DFT results

Cr3MnAl2 in P4mm, on the lattice of Cr3MnGa2
functional: GGA-PBEsol
lowest optical phonon at the zone centre (negative if imaginary): 164.9 cm⁻¹

Co5Al4Pb in P4/mmm, No. 123
functional: GGA-PBEsol
lowest optical phonon at the zone centre (negative if imaginary): 45.69 cm⁻¹

VF2Cl2 in P2/c, No. 13, at 1.5 GPa
functional: r²SCAN+D3(BJ)
lowest optical phonon at the zone centre (negative if imaginary): 59.61 cm⁻¹

BiSCl (bismuth sulfochloride) in P21/m, No. 11
functional: r²SCAN+D3(BJ)
lowest optical phonon at the zone centre (negative if imaginary): 35.17 cm⁻¹

MgAsSe2Br in C2/m
functional: r²SCAN
lowest optical phonon at the zone centre (negative if imaginary): 44.24 cm⁻¹
mean lattice thermal conductivity at 300 K: 1.607 W/(m K)
mean lattice thermal conductivity at 300 K with a single isotope of each element: 1.620 W/(m K)

BaCaMg in I4mm, No. 107, +2% biaxial strain in the (110) plane
functional: HSE
lowest optical phonon at the zone centre (negative if imaginary): 79.77 cm⁻¹

VCu in P4/mmm, No. 123, on the lattice of VPt
functional: r²SCAN
lowest optical phonon at the zone centre (negative if imaginary): 176.4 cm⁻¹

MgPtGa3 in I4mm, No. 107
functional: GGA-PBEsol
lowest optical phonon at the zone centre (negative if imaginary): 87.28 cm⁻¹

GeHgSe2 in R3m, No. 160
functional: r²SCAN+rVV10
lowest optical phonon at the zone centre (negative if imaginary): 34.67 cm⁻¹

TiMoSi2 in Pmm2, No. 25
functional: PET-OMAD-S (machine-learned potential)
lowest optical phonon at the zone centre (negative if imaginary): 184.6 cm⁻¹

Ag2Sn3 in P-3m1, No. 164, on the lattice of Ag2In3
functional: GGA-PBEsol
lowest optical phonon at the zone centre (negative if imaginary): 44.64 cm⁻¹

MgMo2O4 in Fd-3m, No. 227, at 3 GPa
functional: PET-OMAD-S (machine-learned potential)
lowest optical phonon at the zone centre (negative if imaginary): -385.1 cm⁻¹

stannite-type CZTS, +2.25% uniaxial strain along [100], other dimensions held
functional: N12
lowest optical phonon at the zone centre (negative if imaginary): 76.67 cm⁻¹

HgWN2 in P63/mmc, No. 194
functional: PET-OMAD-S (machine-learned potential)
lowest optical phonon at the zone centre (negative if imaginary): -34.06 cm⁻¹

TiMoCo2 in Cmmm
functional: MACE-MPA-0 (machine-learned potential)
lowest optical phonon at the zone centre (negative if imaginary): 63.95 cm⁻¹

ZrVBi in I4/mmm, No. 139
functional: HSE12s
lowest optical phonon at the zone centre (negative if imaginary): 66.29 cm⁻¹